DFT results

Crystal & Space group & Method & Result \\
\hline
Ba2Ca3Si2N6 & #12 & r2SCAN & volumetric mass density 4.22 g/cc; decomposition energy (negative if stable) 44 meV per atom; cohesive energy of the solid 4.94 eV/atom \\
Ni3Ir2Cu2Pb & #129 & r2SCAN & volumetric mass density 12.70 g/cc; decomposition energy (negative if stable) 114 meV per atom; cohesive energy of the solid 4.75 eV/atom; DOS(EF) 0.84 per eV per atom \\
TiV(PO4)3 & #148 & r2SCAN+U+rVV10 & volumetric mass density 2.96 g/cc; decomposition energy (negative if stable) 33 meV per atom \\
La3NiAlS7 & P63 & r2SCAN & volumetric mass density 4.43 g/cc; decomposition energy (negative if stable) -16 meV per atom; cohesive energy of the solid 5.35 eV/atom \\